Simulation summary

ScHTeSe [Cmc21] | r²SCAN+rVV10 | me* 0.67 m_0
CH3BrClF [Pnma] | r²SCAN+D3(BJ) (remark: doubtful) | me* 2.49 m_0